DFT results

DFT (r2SCAN) predicts that NaTa11B4Bi2 (Pmm2) has a formation energy of -0.39 eV per atom. DFT (r2SCAN) gives USbSe (P4/nmm) a formation energy of -1.22 eV per atom. r2SCAN+rVV10 predicts that KPdAs2 (P2/m) has a formation energy of -0.47 eV per atom. DFT (r2SCAN) predicts that Na2S (Pnma) has a formation energy of -1.24 eV per atom. In the lab, Na2S (cubic, Fm-3m) shows a formation enthalpy of -372 kJ/mol (298 K). DFT (r2SCAN) gives barium scandium titanium oxide (Ba3ScTi2O9) (Cmcm, #63) a formation energy of -3.32 eV per atom. r2SCAN+rVV10 gives CdSiTe3 (R-3, #148) a formation energy of -0.16 eV per atom. r2SCAN+rVV10 predicts that calcium tin nitride (Ca8SnN2) (Immm, #71) has a formation energy of -0.70 eV per atom. DFT (r2SCAN) predicts that lithium yttrium bromide (LiY2Br3) (I4/mmm, #139) has a formation energy of -1.47 eV per atom. DFT (r2SCAN) gives PbMg2O4 (P4122) a formation energy of -2.10 eV per atom. r2SCAN+rVV10 predicts that Hg(UO2)2(SeO4)3 (P-1, #2) has a formation energy of -1.59 eV per atom. r2SCAN+rVV10 predicts that Ba2Nd2Cd2H (P-4m2) has a formation energy of -0.36 eV per atom. DFT (r2SCAN) gives scandium hafnium oxide (Sc2HfO5) (Cmcm, #63) a formation energy of -3.82 eV per atom. DFT (r2SCAN) gives V2O5 (P4) a formation energy of -2.46 eV per atom. Measurements on V2O5 (Pmmn) find a formation enthalpy of -370.6 kcal/mol (298.15 K). DFT (r2SCAN) predicts that CsLa4Ni9ZnGe10 (Cc) has a formation energy of -0.59 eV per atom. r2SCAN+rVV10 gives MgAlSbTe (Pca2_1, #29) a formation energy of -0.58 eV per atom. DFT (r2SCAN) predicts that Rh4GeB (Pnma, #62) has a formation energy of -0.31 eV per atom.